Compound & Symmetry & Theory & Remark & Energy relative to the Ibam phase [meV per atom] \\
\hline
BeCl2 & P-3m1 & LDA (VWN) & doubtful: it includes the strain energy of another functional's geometry & 175.4 \\